{"compound": "a-InGaZnO₄", "system": "O atom (of a hydroxyl; neighbours Ga at 1.95 Å (which has 4 O), In at 2.31 Å (5 O), In at 2.37 Å (5 O); H at 0.983 Å; 0.98 Å from the defect) at interstitial H (charge +1; as a hydroxyl; nearest metals Ga at 2.4 Å, Ga at 2.6 Å, In at 2.7 Å, In at 2.8 Å and In at 2.8 Å)", "method": "LAK on r2SCAN geometries", "remark": "such values missed their lab check; a learned potential made the glass", "¹⁷O NMR quadrupolar coupling parameter C_Q [MHz]": -4.94, "η (EFG)": 0.67}